r²SCAN predicts that rhombohedral Ca3SiO5 (R3m) (+0.5% uniaxial strain along [0001]) has a lowest optical phonon at the zone centre (negative if imaginary) of 69.70 cm⁻¹, a mean electronic relative permittivity of 3.035, a long-wavelength refractive index (mean over directions) of 1.742 and a birefringence (extraordinary less ordinary index) of 0.003. When unstrained Ca3SiO5 (hatrurite, R3m) is measured, the refractive index is 1.718 (at 589 nm, along c) and the size of the birefringence is 0.006 (at 589 nm, approximate value, natural mineral).

r²SCAN gives MgHgSi2P4 (I-4) a formation energy of -0.3 eV per atom.

optPBE-vdW predicts that Rb2Hg2TeSe (C2/m, monoclinic) has a mean electron effective mass of 0.31 electron masses.

rVV10 predicts that SbN2S2 (C2/m) has a volume of 23 Å³ per atom.

LDA gives HfRuIrAl (F-43m, cubic) (remark: without LO-TO splitting) a highest zone-center phonon frequency of 288 cm⁻¹.

PBEsol+DMFT gives δ′-NbN (P6_3/mmc, hexagonal) a largest lasting moment of a d shell in the paramagnet of 0.071 μB, a largest instantaneous moment of a d shell of 1.565 μB and a mass enhancement of the quasiparticles of 1.074.

r²SCAN+rVV10 gives CaTc2O8 (P-3m1, trigonal) a theoretical smallest direct gap of 3.572 eV.

HSE06 gives W5Cu (Cmmm, orthorhombic) (remark: doubtful: it includes the strain energy of another functional's geometry) a formation energy of 0.4 eV per atom.

PBEsol predicts that Mg2ZnN2 (I4/mmm, tetragonal) (at a pressure of 12 GPa) has a volume of 11 Å³ per atom.

PBEsol predicts that InAl2BAs4 (Amm2) has an elastic Debye temperature of 349.9 K.

B3PW91 gives MgHg3S2Te2 (R3m) a theoretical smallest direct gap of 0.239 eV.

MGGAC predicts that ordered In0.25Al0.75As (Pmm2, orthorhombic) has a theoretical band gap of 2.1 eV.

PBEsol gives Rb2HgF5 (P4/mmm, tetragonal) (in the Cs2HgF5 lattice) a density of states within about 0.2 eV of the Fermi level of 0.775 states/eV per atom.

PBEsol predicts that CrB3 (R-3m, rhombohedral) has a volume of 8 Å³ per atom.

r²SCAN predicts that Zr2PtAl3 (P3m1, trigonal) has a density of 7.009 g/cm³, a mean distance to the nearest neighbour of 2.774 Å, a lattice constant a of 2.985 Å, a lattice constant c of 14.08 Å and a mean distance from the Zr site to its 12 nearest neighbours of 3.095 Å.

HSE06 predicts that BaTiP2O8 (P-3m1) has a volume of 14 Å³ per atom.